Q: What does LAK + Landauer transport give for the fcc Cu(111) / C40 NbSi2(0001) junction (listed from the bottom up, matched at 4:1 surface cells, strained by up to 2.7%, each crystal's close-packed rows turned from the last one's by 28°) (remark: the same calculation in r2SCAN missed its lab check on sharp joins of pure metals; an idealized interface)?
A: The area-specific resistance is 5.19 fΩ m², the mean electron reflectivity seen from the lower Cu is 87.5 %, the average reflection probability of electrons arriving from the overlying NbSi2 is 58.2 % and the area-normalized Landauer conductance is 0.1404 ×10¹⁵ S/m².